At the r²SCAN level, RuSrSi [P4/nmm] shows an average volume per atom of 26 Å^3/atom.
According to r²SCAN, Ga₃MgSr [I-4m2] has a gallium 4s occupation number per atom of 1.2, a gallium 4s band centre (filled states only, Fermi level at zero) of -6.61 eV, a gallium 4p occupation number per atom of 2.7 and a gallium 4p band centre (filled states only, Fermi level at zero) of -2.69 eV.
According to r²SCAN, CuPtZr₂ [P2₁/m] has an elastic tensor component C46 of 4.7 GPa.
At the r²SCAN level, Au₂PdMg [P4/mmm] shows a reflectivity (450 nm) of 51 %, a reflectivity (550 nm) of 60 %, a reflectivity (633 nm) of 69 % and a reflectivity (650 nm) of 70 %.
At the r²SCAN level, MoIn₂BiO₈ [Cmmm] shows a reflectivity (450 nm) of 23 %, a reflectivity (550 nm) of 18 %, a reflectivity (633 nm) of 16 % and a reflectivity (650 nm) of 16 %.
At the r²SCAN level, V2MoZn [P4/mmm] shows a Fermi-level DOS projected onto V 3d orbitals (per eV per V atom) of 0.42, a Fermi-level DOS projected onto Mo 4d orbitals (per eV per Mo atom) of 0.16 and a Fermi-level DOS projected onto Zn 3d orbitals (per eV per Zn atom) of 0.009.
At the r²SCAN+rVV10 level, PbC₁₂N₄H₁₀Cl₂ [P-1] shows a hole effective mass at 27° from [110] of 2.5 m₀, a hole effective mass at 27° from [1−1−1] of 3.9 m₀ and a hole effective mass at 18° from [1−11] of 7.6 m₀.
At the r²SCAN level, InPd₉Y₂ [P4/mmm] shows an incompressibility of 144 GPa.
At the r²SCAN level, silver indium tungsten oxide [P2/c] shows an electron DOS effective mass of 6.3 m₀, an electron effective density of states (Nc) at room temperature of 4e+20 cm⁻³, a splitting between the lowest and second-lowest conduction bands of 0.07 eV, an effective hole mass of 9.2 m₀, a hole density-of-states effective mass of 9.6 m₀ and an effective density of states at the valence band edge at room temperature of 7.4e+20 cm⁻³.
According to r²SCAN, Ti6InGa [P-6m2] has an electric field gradient V_zz at In of 2.28 ×10²¹ V/m², an In quadrupolar asymmetry parameter η_Q of 0.00, a magnitude of C_Q(In) of 42.6 MHz, a highest In NQR frequency of 7.10 MHz, an electric field gradient V_zz at Ga of 0.48 ×10²¹ V/m² and a Ga quadrupolar asymmetry parameter η_Q of 0.00.
According to r²SCAN+U, NpNaRbF₆ [P-31c] has a theoretical E_gap of 3.0 eV.
According to r²SCAN, Ni₅FeV₄ [P4/mmm] has a log-log slope of magnetic moment versus volume of 0.69 and a bulk modulus B of 217 GPa.
At the r²SCAN level, Sc₅AuSe₄ [I4/m] shows an Au–Sc nearest-neighbor distance of 2.70 angstrom and a Sc–Se nearest-neighbor distance of 2.73 angstrom.
According to r²SCAN, Al₂Ir₂Mn₂TaZr [P-4m2] has a zirconium 4d occupation number per atom of 3.2, a zirconium 4d band centre (filled states only, Fermi level at zero) of -3.11 eV, a tantalum 5d occupation number per atom of 4.1, a tantalum 5d band centre (filled states only, Fermi level at zero) of -3.32 eV, a manganese 3d occupation number per atom of 5.7 and a manganese 3d band centre (filled states only, Fermi level at zero) of -2.85 eV.
At the r²SCAN level, BiMg₈ [I4/mmm] shows an absorptive part of the interband relative permittivity at 3 eV of 5.8 and an absorptive part of the interband relative permittivity at 5 eV of 1.3.
At the r²SCAN level, CdTiSiO5 [C2/c] shows a ΔE_hull of 7 meV/atom, a cohesive energy of 5.80 eV atom⁻¹ and a D_calc of 4.88 g/cm³.
According to HSE06, Cs3AcNp2Te6 [C2/m] has a theoretical smallest valence-to-conduction band separation at the same k-point of 2.05 eV.
At the r²SCAN level, VTlPS₅ [C2/m] shows a size of the spin moment per vanadium atom with spin-orbit interaction included of 1.05 μ_B and a total spin moment (SOC included) of 1.00 μB per formula unit.
At the r²SCAN+U level, CuFeP₂O₈ [P2₁/m] shows a maximum sphere-projected spin moment of 3.98 μ_B.
At the r²SCAN level, Sc₄N [C2/c] shows a plasma frequency of 1.29 eV, a root-mean-square Fermi velocity of 1.23 ×10⁵ m/s, a ρ_0λ product of 39.9 ×10⁻¹⁶ Ω m², a lowest plasma frequency ω_p of 1.14 eV, a highest plasma frequency ω_p in any direction of 1.54 eV and a ρλ product along the best axis of 29.3 ×10⁻¹⁶ Ω m².
According to r²SCAN shifted to the HSE06 gap, V₂CoAg₂S₆ [C2/m] has a RI at 589 nm (along c) of 2.67, a RI (589 nm, ⊥ bc plane) of 3.20 and a RI at 589 nm (along b) of 3.90.
According to r²SCAN shifted to the HSE06 gap + SOC, Bi₂HgK₄ [R-3m] has a theoretical absorption onset relative to the band gap of 0.54 eV, a direct absorption onset at α = 10 μm⁻¹ of 1.58 eV, an absorption coefficient at 589 nm from direct transitions of 12 per μm and an ideal solar cell efficiency for a 0.5 μm thick absorber with direct absorption only of 12.6 %.
According to r²SCAN, TlRuMgTh₂ [P2₁/m] has a plasma frequency of 2.74 eV, a root-mean-square Fermi velocity of 3.60 ×10⁵ m/s, a ρ_0λ product of 25.7 ×10⁻¹⁶ Ω m², a lowest plasma frequency ω_p of 1.86 eV, a highest plasma frequency ω_p in any direction of 3.60 eV and a ρλ product along the best axis of 16.1 ×10⁻¹⁶ Ω m².
At the r²SCAN+rVV10 level, Pb₅S₂I₆ [C2/m] shows a rate of change of the band gap with pressure of -41.7 meV/GPa, a theoretical ∂E_g/∂(ln V) of 0.90 eV, a theoretical change in the smallest direct energy gap per unit volumetric strain of 0.90 eV and a bulk modulus B of 21.5 GPa.